formula, system, functional, computed band gap [eV]
NbWSSe3, nanosheet, RPBE+SOC, 0.00